Calculated properties

Crystal & Symmetry & System & Method & Remark & Result \\
\hline
monoclinic Fe$_{2}$Co$_{5}$ & #12 & (100) surface plane, 4.1 Å film & revPBE & - & electronic density of states near the Fermi level (within about 0.2 eV) 0.936 states/eV per atom; spin polarization near E$_{F}$ -67.18 %; maximum atom-resolved spin moment 2.763 Bohr magnetons \\
rhombohedral Al$_{2}$NP & #160 & (11-20) surface plane, 8.6 Å film & r²SCAN & doubtful: it includes the strain energy of another functional's geometry & γ$_{surf}$ 0.52 J m⁻² \\
cubic Cs$_{4}$SnTe$_{4}$ & #215 & - & GGA-PBE & doubtful: it includes the strain energy of another functional's geometry & E$_{form}$ -0.81 eV per atom \\
cubic rubidium hexabromoantimonate(IV) & #225 & (111) surface plane, 6.1 Å film & GGA-PBEsol & - & γ$_{surf}$ 0.06 J m⁻² \\
In5P2AsSb2 & R3m & (11-20) surface, 8.7 Å film & MACE-MPA-0 (machine-learned potential) & - & γ$_{surf}$ 0.39 J m⁻² \\
GeSi2N4 & P21/m & (010) surface, 7.4 Å film & GGA-PBEsol & - & CBM depth below vacuum 4.81 eV \\
B27-titanium monoboride & - & (001) surface plane, 6.8 Å film & GGA-PBE & - & electronic density of states near the Fermi level (within about 0.2 eV) 0.819 states/eV per atom \\
rhombohedral SnBiSbTe$_{4}$ & #160 & nanosheet, 1 layer & LDA & - & calculated electronic band gap 0.64 eV \\